Computed values

CuSn$_2$S$_4$ (Fd$\bar{3}$m)
functional: r2SCAN
computed SOC-corrected band gap: 0.00 eV

SrBi$_4$Fe$_4$TiO$_{15}$ (Cm)
functional: HSE06
computed SOC-corrected band gap: 3.31 eV

BiCoS$_2$ (R$\bar{3}$m)
functional: HSE06
computed SOC-corrected band gap: 0.00 eV

BaPt$_2$Ga$_5$ (Immm)
functional: r2SCAN
computed SOC-corrected band gap: 0.00 eV